DFT results

[HSE] orthorhombic Sc5Se4S (010) [Immm, orthorhombic], 10.7 Å thick: work function = 3.0 eV
[HSE12s] TaMo [P4/nmm], (100) surface, 8.0 Å film: work function = 3.8 eV
[GGA-PBEsol] monoclinic Fe2Pd8Sb (110) [C2/m, monoclinic], 7.6 Å thick: work function = 4.6 eV
[GGA-PBEsol] tetragonal Cu4As (110) [I4/m, tetragonal], 12.3 Å thick: work function = 4.2 eV
[GGA-PBEsol] tetragonal Y2Au2Bi (101) [P4/mbm, tetragonal], 10.3 Å thick: work function = 3.4 eV
[BEEF-vdW] Sc4Pt2Ag [R-3m], (10-11) surface, 3.9 Å film: work function = 2.8 eV
[HSE] ZrMnGe [I4/mmm], (100) surface, 11.3 Å film: work function = 4.1 eV
[rev-vdW-DF2] tetragonal YGeS (100) [I4/mmm, tetragonal], 3.7 Å thick: work function = 4.7 eV
[SCAN+rVV10] monoclinic TaPt2S3Se3 [Cm, monoclinic], sheet, layer count 2 (remark: doubtful): work function = 4.6 eV
[r²SCAN] Ni2InTe [Pbcm], (010) surface, 10.2 Å film: work function = 4.4 eV
[HSE] Ga6Sn [P4/nbm], (101) surface, 7.1 Å film: work function = 4.0 eV
[r²SCAN] cubic V3Ru (110) [Fm-3m, cubic], 8.4 Å thick: work function = 4.7 eV
[mTASK] orthorhombic Ti2RuCoSi2 (100) [Pmn2_1, orthorhombic], 7.6 Å thick: work function = 3.9 eV
[GGA-PBEsol] orthorhombic Ni2CuAl4 (010) [Amm2, orthorhombic], 5.5 Å thick (remark: doubtful: the cells may differ in a second way, such as a distortion that only some of them made, so their differences needn't come from the stated change): work function = 4.3 eV
[HSE] CaCu4Zn4, (101) film, thickness ≈ 11 Å, indices referred to the ordered cell: work function = 4.1 eV
[r²SCAN] monoclinic V10Mo (100) [C2/m, monoclinic], 15.9 Å thick: work function = 3.6 eV
[r²SCAN+SOC] Ce2Ru2Al [Cmce], (110) surface, 10.1 Å film: work function = 3.2 eV
[HSE] monoclinic Sr3Mg2Al4 (010) [C2/m, monoclinic], 9.6 Å thick: work function = 3.2 eV
[GGA-PBEsol] trigonal MgIn6Sn2 (11-20) [P-3m1, trigonal], 10.3 Å thick: work function = 3.8 eV
[MS0] Ba5ZnIn2, (010) film, thickness ≈ 7 Å, indices referred to the ordered cell: work function = 2.1 eV
[GGA-PBEsol] tetragonal CaPdAgSi2 (100) [I-4m2, tetragonal], 6.3 Å thick: work function = 4.2 eV
[GGA-PBEsol] tetragonal CdTe (110) [P4_2/mnm, tetragonal], 8.4 Å thick: work function = 4.8 eV; vs experiment: CdTe (F-43m): work function 5.5 eV (p-type, approximate)
[r²SCAN+D3(BJ)] hexagonal VAl5 (10-10) [P6_322, hexagonal], 8.4 Å thick: work function = 4.0 eV
[r²SCAN] LaPt2PdSi2 [P-3m1], (11-20) surface, 10.5 Å film: work function = 4.2 eV